crystal; space group; case; method; remark; result
substitutional N on a threefold-coordinated Ge site with three Ge neighbors near the Al2O3/Ge(001) interface; -; distance from interface 2 0.5 Å, within Ge, underside (001) face adjoining Al2O3; HISS; "one site in one model; the same calculation in HSE06 missed its lab check"; energy of the 0/-1 charge transition level above the valence-band maximum of germanium 0.88 eV
TiSi2 (titanium disilicide); Fddd, #70; Si vacancy migration, self-diffusion, lattice parameters ordered a < b < c; PBEsol on r2SCAN geometries; "not checked against measurements; activation energies built on it missed their lab check"; "activation energy for migration within the (001) plane 0.52 eV; upper bound on the migration barrier for three-dimensional diffusion 0.75 eV"
N dangling bond (back-bonded to two Si) near the nitrided SiO2/Si(001) interface; -; 1.9 Å into the amorphous SiO2 from interface 2, total charge 0, reaction: N-H + H′2 → N-H′ + HH′; r2SCAN; "one path at one site in one model; only H's modes are counted; the same calculation in HSE06 missed its lab check"; "change in forward barrier height due to zero-point energy, for hydrogen -0.021 eV; forward-barrier shift from zero-point motion with deuterium -0.015 eV; zero-point energy correction to the reverse barrier for hydrogen -0.020 eV; zero-point energy correction to the reverse barrier for deuterium -0.014 eV; ZPE(final state) − ZPE(initial state), H isotope -0.001 eV; change in reaction energy due to zero-point energy, deuterated -0.001 eV"
amorphous oxide of In and Ga in the atomic ratio 2:1; -; "O atom (bonded to 2 In and 1 Ga; to 1 In and 2 Ga without the defect; 3.71 Å from the defect) at an O vacancy (charge 0; the missing O was bonded to 1 In and 2 Ga; nearest metals In at 1.7 Å, Ga at 1.8 Å, Ga at 2.5 Å, Ga at 3.3 Å and In at 3.4 Å)"; HSE06 on r2SCAN geometries; "such values missed their lab check; a learned potential made the glass; includes a lasting rearrangement of the glass"; ¹⁷O quadrupole coupling constant (C_Q) 6.76 MHz
the aqueous equilibrium HF ⇌ F⁻ + H⁺; -; -; ωB97M-V/SMD//B3LYP-D4 with 12 explicit outer waters; the method's mean absolute error on like measurements is 1.1 log units; "acid ionization constant (pK_a) at 25 °C 1.9; ΔG° of reaction at 25 °C 11.0 kJ/mol"
ion-pair production in the gas phase (e + PH2(SH) → PH(SH)⁺ + H⁻ + e); -; -; CCSD(T)//ωB97X-D3(BJ); not checked against measurements; thermodynamic energy threshold E_thr at 0 K 10.57 eV
the reaction HF* → F* + H* on Mo(111); -; -; optB88-vdW//rev-vdW-DF2; not checked against measurements; reaction energy with each species adsorbed separately -1.60 eV
InF3 surface with (01-12) orientation; -; reaction In* + 3 F* + Hacac(g) → In vacancy + InF2(acac)(g) + HF(g) at a top In atom (originally bonded to 6 F), A = 1.17 nm² per surface cell; ωB97M-V//r2SCAN+rVV10; r2SCAN+rVV10 missed its lab check on which materials etch; energy of the overall reaction per atom removed 3.89 eV